Calculated properties

| crystal | symmetry | system | method | remark | formation energy per atom [eV/atom] | lab value |
|---|---|---|---|---|---|---|
| PtCu5Al | R3m | - | PET-OMAD-S (machine-learned potential) | - | -0.1 | - |
| EuPdRuGe2 | I-4m2 | - | PBEsol | - | -0.7 | - |
| copper(II) sulphide | P63/mmc, #194 | - | rSCAN | doubtful: it includes the strain energy of another functional's geometry | -0.1 | CuS (hexagonal, P63/mmc): formation enthalpy = -53 kJ/mol, or -0.275 eV/atom |
| LuScNi2Ga4 | Amm2 | - | PBEsol | - | -0.7 | - |
| MoTlOF2 | Imma | C2/m order | RPA@r²SCAN | doubtful: it includes the strain energy of another functional's geometry | -1.7 | - |
| HgNi2Sc3 | P4/mmm, #123 | - | PBEsol | - | -0.5 | - |
| AgSc5SeS7 | R3m, #160 | - | HSE06 | - | -1.9 | - |
| Ba2Sr2SiGe | P-4m2 | - | PBEsol | - | -0.4 | - |
| LaErAg2Si2 | P-3m1 | - | PBEsol | - | -0.6 | - |
| Ga3Rh2RuSc3 | P-62m, #189 | - | SevenNet-l3i5 (machine-learned potential) | - | -0.8 | - |
| Ni2AuAl4 | R-3m | - | HSE06 | doubtful: it includes the strain energy of another functional's geometry | -0.4 | - |
| AlIrTiBe | F-43m, #216 | - | PET-OMat-S (machine-learned potential) | - | -0.7 | - |